Calculated properties

CoFe₅Ge₆ in No. 10, Sn substitutional on Ge (Sn_Ge) (next to 2 Co and 4 Fe), 1 in 12 by BEEF-vdW (remark: doubtful: it includes the strain energy of another functional's geometry) => substitutional energy 0.62 eV
Ag2CuSiS4 in I-4 by r2SCAN => near-Fermi-level density of states (DOS, window half-width ≈ 0.4 eV) 0.544 states/eV per atom